{"formula": "diamond cubic silicon", "sg": "No. 227", "case": "substitutional Te atom paired with a substitutional Sb atom (Te_{Si}–Sb_{Si}), charge +1, atom: Te with 6 Si at 2.54 to 3.20 Å and 1 Sb at 3.27 Å, part of the defect", "xc": "PBEsol ΔSCF on r2SCAN geometries", "remark": "such values missed their lab check, which had only other elements; one k-point can split like atoms by about 0.3 eV", "core-level Te 3d binding-energy shift (relative to Te on Si's site at charge +2) [eV]": -1.18}